Crystal & Space group & Case & lab value & Functional & Remark & Result \\
\hline
InGaPSb & P3m1 & neutral interstitial O, supercell of 36 atoms & - & PBEsol & - & near-Fermi-level density of states (DOS, window half-width ≈ 0.4 eV) 0.161 states/eV per atom \\
Ca2WN2 (010) surface & C2/m & 5.2 Å slab & - & RPBE & doubtful: it includes the strain energy of another functional's geometry & surface energy γ 0.77 J/m2 \\
Al2InGa3Sb6 & Cm & - & - & r2SCAN & - & length of lattice vector a 7.612 Å; b-axis lattice constant 13.19 Å; length of lattice vector c 7.620 Å; volumetric mass density 5.104 g/cm³; average nearest-neighbor distance 2.672 Å; β (conventional cell) 109.4 ° \\
Ge3Si3N8 & C2 & - & - & PET-MAD-S 1.6+D3(BJ) (machine-learned potential) & - & E_form -0.74 eV per atom \\
calcium zirconium trioxide & I4/mcm & - & CaZrO3 (perovskite type, Pnma): density 4.621 g/cm³ (X-ray cell volume) & r2SCAN & - & length of lattice vector a 5.662 Å; length of lattice vector c 8.249 Å; volumetric mass density 4.504 g/cm³; average nearest-neighbor distance 2.160 Å; average bond length from Ca to its 12 closest atoms 2.882 Å \\
Si2CGe & P3m1 & (11-20) surface, 5.2 Å film & - & PET-OMAD-S (machine-learned potential) & - & surface energy γ 0.82 J/m2 \\
HfZrN2 & P-6m2 & - & - & TPSS & - & near-Fermi-level density of states (DOS, window half-width ≈ 0.4 eV) 0.251 states/eV per atom \\
SnGe & Pm & P incorporated on the Ge sublattice (next to 2 Ge and 2 Sn), doped with 12.5% phosphorus & - & LDA & - & near-Fermi-level density of states (DOS, window half-width ≈ 0.4 eV) 0.142 states/eV per atom \\
HfZrSi2 & Pmc21 & (010) surface, 15.9 Å film & - & PBE & - & near-Fermi-level density of states (DOS, window half-width ≈ 0.2 eV) 0.573 states/eV per atom \\
dipalladium silicide & P31m & Zn incorporated on the Si sublattice (site 2 of 2), 1 in every 9 substituted & - & r2SCAN & - & near-Fermi-level density of states (DOS, window half-width ≈ 0.4 eV) 0.284 states/eV per atom \\
TaNbAsP & P3m1 & - & - & PBE & - & length of lattice vector a 3.368 Å; length of lattice vector c 6.837 Å; volumetric mass density 9.388 g/cm³; average nearest-neighbor distance 2.565 Å; minimum nearest-neighbour distance 2.542 Å \\
Al2SeS & R3m & neutral Al vacancy (site 1 of 4), 32-atom cell & - & r2SCAN+rVV10 & doubtful: the moment doesn't fit the electron count, so bands are partly filled on this k-mesh & total magnetization of the cell 0.556 Bohr magnetons; highest spin moment of any atom 0.033 Bohr magnetons \\